Simulation summary

[r²SCAN] Hf4ZrMnSb2 (I4/mcm): plasma frequency = 2.95 eV, rms Fermi velocity = 3.12 ×10⁵ m/s, resistivity times mean free path = 20.1 ×10⁻¹⁶ Ω m², lowest plasma frequency = 2.24 eV, highest plasma frequency = 4.01 eV, resistivity times mean free path along best axis = 12.4 ×10⁻¹⁶ Ω m²
[r²SCAN] V5Fe (Cmmm): magnetic moment = 0.00 μB/atom
[r²SCAN] Ba5Pt2Ag (I4/mcm): volume = 36.8 Å³/atom
[r²SCAN] Sr3Ag2Sn4 (C2/m): shear modulus = 23.3 GPa, Young's modulus = 59.5 GPa, Poisson ratio = 0.28, density = 6.03 g/cm³, hydrostatic bulk modulus = 43.6 GPa, universal anisotropy index = 0.72
[r²SCAN] Rh6Ir2Zn (C2/m): colour CIELAB (L*) = 90, colour CIELAB (a*) = 0.00, colour CIELAB (b*) = 3, colour CIELAB (C*) = 3
[r²SCAN] Ba3In11 (Immm): permittivity at 633 nm (ε1) = -7.9, permittivity at 633 nm (ε2) = 24
[r²SCAN] HfTi2Mo (P4/mmm): states at the Fermi level = 1.53 per eV per atom
[r²SCAN] Sc2Zr (R32): mean Bader basin volume (Sc) = 16.6 Å³, mean Bader basin volume (Zr) = 39.4 Å³
[r²SCAN] TaNb12Pt3 (Pmmm): electrons per atom (filled shells, Ta 5d) = 3.9, band centre from the Fermi level (filled shells, Ta 5d) = -1.90 eV, electrons per atom (filled shells, Nb 4d) = 4.2, band centre from the Fermi level (filled shells, Nb 4d) = -2.16 eV, electrons per atom (filled shells, Pt 5d) = 8.7, band centre from the Fermi level (filled shells, Pt 5d) = -4.31 eV
[r²SCAN] Sn (P63/mmc): nearest neighbours (Sn–Sn) = 3.37 Å
[r²SCAN] Pt5Zn2Al (Pbam): states at the Fermi level = 0.38 per eV per atom
[r²SCAN] MgAu3Zn2 (P4/mmm): states at Fermi level with spin-orbit coupling = 0.23 per eV per atom